Simulation summary

HoZrSb (space group I4/mmm) by r²SCAN+rVV10 -> E<sub>f</sub> -0.94 eV per atom
SiTeS (space group P-1) by r²SCAN+rVV10 -> E<sub>f</sub> -0.38 eV per atom
YAu<sub>6</sub>Si<sub>2</sub> (space group P4/mmm, #123) by r2SCAN -> E<sub>f</sub> -0.36 eV per atom
RuCu<sub>2</sub>Zn<sub>5</sub> (space group I4/mmm, #139) by r2SCAN -> E<sub>f</sub> -0.14 eV per atom
antifluorite Mg<sub>2</sub>Ge (space group Fm-3m, #225) by r²SCAN+rVV10 -> E<sub>f</sub> -0.35 eV per atom [experiment: formation enthalpy -115.2 kJ/mol (cubic, 298 K)]
HfSe2S (space group P21/m) by r²SCAN+rVV10 -> E<sub>f</sub> -1.27 eV per atom
MnFeAl<sub>4</sub> (space group P4/mmm, #123), without spin polarization by r2SCAN -> E<sub>f</sub> -0.15 eV per atom
Ta<sub>8</sub>N<sub>13</sub> (space group Pmm2, #25), without spin polarization by r2SCAN -> E<sub>f</sub> -1.24 eV per atom
orthorhombic ErPd2Ge (space group No. 62) by r2SCAN -> E<sub>f</sub> -0.95 eV per atom
NaAgO (space group I4/mmm, #139) by HSE06 -> E<sub>f</sub> -0.79 eV per atom
MgPTe<sub>3</sub> (space group C2/m, #12) by r²SCAN+rVV10 -> E<sub>f</sub> -0.38 eV per atom
4H-SiC by r²SCAN+rVV10 -> E<sub>f</sub> -0.32 eV per atom [experiment: formation enthalpy -66.6 kJ/mol (4H)]
rhombohedral ZnMnTi2O6 (space group No. 146) by HSE06 -> E<sub>f</sub> -2.64 eV per atom
YbAu<sub>2</sub>In (space group Fm-3m, #225) by PBEsol -> E<sub>f</sub> -0.65 eV per atom
Ba5As3 (space group P63/mcm) by r2SCAN -> E<sub>f</sub> -1.27 eV per atom
MoP (space group P-6m2) by r²SCAN+rVV10 -> E<sub>f</sub> -0.73 eV per atom